First-principles data

- HfMnAu4 in C2/m, +1.5% shear strain between [010] and [100]: PBEsol density of states within about 0.2 eV of the Fermi level 0.380 states/eV per atom, spin polarisation near the Fermi level 32.12 %, largest spin moment on one atom 4.012 μB, energy relative to the unstrained cell 0.964 meV/atom, shear stress 1.203 GPa
- HfTa3Rh4 in Cm, #8, +1.6% biaxial strain in the (001) plane, other dimensions held: HSE06 density of states within about 0.2 eV of the Fermi level 0.519 states/eV per atom
- CdAl3N in Pm-3m, #221, on the lattice of CdSc3N: PBEsol+SOC density of states within about 0.2 eV of the Fermi level 0.544 states/eV per atom
- ordered Hf0.5Zr1.5Pd in P4mm, #99: LDA (VWN) density of states within about 0.2 eV of the Fermi level 0.707 states/eV per atom
- Au2AgNiIn2 in C2, #5: PBEsol density of states within about 0.2 eV of the Fermi level 0.448 states/eV per atom
- SrCuGe2 in R-3m: WC density of states within about 0.2 eV of the Fermi level 0.311 states/eV per atom, mean Fermi velocity 7.495 10⁵ m/s
- Ba2Rh2Si3Ge3 in C2, -0.75% uniaxial strain along [001]: HSE06 density of states within about 0.2 eV of the Fermi level 0.348 states/eV per atom, energy relative to the unstrained cell 0.417 meV/atom, uniaxial stress, positive in tension -0.878 GPa
- Ta2Mo3 in Fmmm: LDA density of states within about 0.2 eV of the Fermi level 0.549 states/eV per atom